First-principles data

Compound; Symmetry; Case; Functional; Lowest q = 0 optical phonon frequency ν_opt (minus sign if imaginary) [cm-1]
hexagonal MoSSe; P-6m2; strained +6.75% in shear between [11-20] and [1-100]; DFT (LDA); 30.27
KLaTi2O6; Pmm2; -; SevenNet-0 (machine-learned potential); 70.50
rhombohedral GeSi3; R3m; 4 GPa; DFT (LDA); 88.02
hexagonal V4C3Si; P63/mmc; -; PET-MAD-S 1.6 (machine-learned potential); 69.71